{"compound": "hexagonal intermetallic LaPtAl", "space_group": "P-62m, #189", "method": "r2SCAN", "reflectance trough wavelength [nm]": 400, "R_min at the reflectivity dip [%]": 40}
{"compound": "ScAg3", "space_group": "Pm-3n", "method": "r2SCAN", "imaginary part of the dielectric constant due to interband transitions at 0.5 eV": 0.80, "imaginary part of the dielectric constant due to interband transitions at 0.75 eV": 2.5, "imaginary part of the dielectric constant due to interband transitions at 1 eV": 17, "imaginary part of the dielectric constant due to interband transitions at 1.25 eV": 44, "imaginary part of the dielectric constant due to interband transitions at 1.5 eV": 48, "imaginary part of the dielectric constant due to interband transitions at 2 eV": 26}
{"compound": "rhombohedral silver indium fluoride Ag6InF12", "space_group": "R-3, #148", "method": "r2SCAN", "mean combined spin moment of each Ag atom and the polarization it induces [Bohr magnetons]": 0.50}
{"compound": "rhombohedral thallium gadolinium sulfide TlGdS2", "space_group": "R-3m, #166", "method": "r²SCAN+rVV10", "bulk modulus B [GPa]": 51}